At the revTPSS level, Co6TaGeSi in P-6 (spins alternating (0001) planes) shows a density of states N(E) averaged over approximately E_F ± 0.2 eV of 1.230 states/eV per atom and a maximum spin magnetic moment on a single atom of 0.000 Bohr magnetons. At the DFT (PBEsol) level, LiCaGa in P-6m2 (-2.4% biaxial strain in the (0001) plane, other dimensions held) shows a density of states N(E) averaged over approximately E_F ± 0.2 eV of 0.896 states/eV per atom and an average in-plane stress (tensile positive) of -2.382 GPa.